formula & case & theory & remark & E(separated products) − E(separated reactants) [eV] & reaction energy before product desorption (relative to isolated reactants) [eV] & desorption energy of the gas-phase product [eV] \\
\hline
hydrogen-terminated germanium (111) with one Ge-H bond per top-layer atom & etch step (*Ge)GeH3 + H(g) → *Ge• + GeH4(g) (H• breaking the last Ge-Ge back bond; once the site has reacted with 2 H2), cell area 1.25 nm² & rev-vdW-DF2//r²SCAN+rVV10 & not checked against measurements; may include the relief of strain in an etched pit & -1.88 & -2.14 & 0.27 \\